tetragonal AuIrHf4 [P4/mmm], +3% uniaxial strain along [001] | PET-OMat-S (machine-learned potential) | atomic volume: 19.9 Å3/atom
ZnCd3Hg2Se4Te2 [Cm] | HSE06 | atomic volume: 30.1 Å3/atom
tetragonal AuCaAs [I41md] | mBEEF | atomic volume: 23.0 Å3/atom
orthorhombic Mg3HgSTe3 [Amm2] | r2SCAN+rVV10 | atomic volume: 30.9 Å3/atom